DFT results

Q: What does DFT-r2SCAN give for GaNbTi2 (space group Fm-3m)?
A: The D_calc is 6.573 g/cm^3, the ⟨dNN⟩ is 2.768 angstrom, the unit-cell edge length a is 6.391 angstrom and the mean distance d_avg of the 8 nearest atoms from the Ga site is 2.768 angstrom.